Computed values

* Gd3ScO [Pm-3m], +2.4% biaxial strain in the (001) plane: DFT (r2SCAN) (remark: not the ground state) average DOS within approximately ±0.2 eV of the Fermi level 0.765 states/eV per atom, spin polarization ratio near the Fermi energy 19.86 %, largest single-site spin moment (m$_{max}$) 7.294 μ_B, E$_{strained}$ − E$_{unstrained}$ 7.857 meV/atom, mean in-plane normal stress in the tension-positive convention 2.153 GPa
* Cr3Si-type Zr$_{3}$Hg: DFT (PBEsol) average DOS within approximately ±0.2 eV of the Fermi level 0.777 states/eV per atom, Voigt–Reuss–Hill shear modulus 65.88 GPa, Young's modulus E in the Hill approximation 166.4 GPa, c$_{11}$ 236.2 GPa, c$_{12}$ 57.18 GPa, c$_{44}$ 53.57 GPa
* V$_{2}$TiMoSi$_{4}$ [No. 6]: SG4 average DOS within approximately ±0.2 eV of the Fermi level 0.830 states/eV per atom
* Hf2InO [R3m]: DFT (LDA) average DOS within approximately ±0.2 eV of the Fermi level 0.604 states/eV per atom, Fermi-surface average of v$_{F}$ 2.756 10⁵ m/s